DFT results

| compound | space group | system | lab value | method | remark | result |
|---|---|---|---|---|---|---|
| tetragonal CuGaTe₄Zn₂ | I4̄2m, No. 121 | - | - | r2SCAN | - | theoretical bandgap energy 1.1 eV |
| monoclinic Be₆H₁₃Li | P2₁, No. 4 | - | - | r2SCAN | - | magnetization M 0.0 μB per atom |
| trigonal Cl₆CsMoV | P3m1, No. 156 | - | - | r2SCAN+U+rVV10 | - | volume 30 Å^3/atom |
| Rb3TmF6 | Fm-3m | - | - | r2SCAN | - | formation energy from the elements -3.6 eV per atom |
| rhombohedral GaSbTeZn | R3m, No. 160 | - | - | r2SCAN+rVV10 | - | shear modulus G 30 GPa; tensile modulus 76 GPa |
| tetragonal Cl₂CsFHg | I4/mcm, No. 140 | - | - | HSE06 | - | theoretical Eg^dir 2.07 eV |
| monoclinic B₂CoFe | P2₁/m, No. 11 | - | - | r2SCAN | - | maximum atomic magnetic moment μ_max 1.77 Bohr magnetons; magnitude of the spin polarization at the Fermi level 0.0 % |
| TlBr | R-3 | - | TlBr (Pm-3m): cohesive energy = 111.5 kcal/mol (experimental atomization energy per formula unit); TlBr (cubic, Pm-3m): density = 7.56 g/cm³ (298 K) | r2SCAN+rVV10 | - | crystal density 6.77 g/cm³; decomposition energy (negative if stable) 57 meV atom⁻¹; crystal binding energy relative to isolated atoms 2.81 eV per atom |
| tetragonal BiTl | P4/mmm, No. 123 | - | - | r2SCAN | - | formation energy from the elements 0.0 eV per atom |
| Sm6O8(O2) | C2/m | - | - | HSE06 | 4f levels left out | theoretical Eg^dir 5.28 eV |
| monoclinic AgBiSe₄Sn₂ | P2/m, No. 10 | - | - | HSEsol | - | formation energy from the elements -0.3 eV per atom |
| rhombohedral Br₆Hf₃Se₄Tl₂ | R3̄, No. 148 | - | - | r2SCAN+rVV10 | - | magnetization M 0.0 μB per atom |
| rhombohedral LiNbO₈Rh₃ | R3̄m, No. 166 | - | - | r2SCAN | - | formation energy from the elements -1.5 eV per atom |
| NaCrTcO4 | P1 | transition: Curie | - | r2SCAN linear response | - | linear-response Curie–Weiss temperature ΘCW -563 K |
| LiScPb | F-43m | - | - | r2SCAN | - | formation energy from the elements -0.4 eV per atom |
| monoclinic BrClF₂Pb₂ | P2₁/m, No. 11 | - | - | r2SCAN | - | magnetization M 0.0 μB per atom |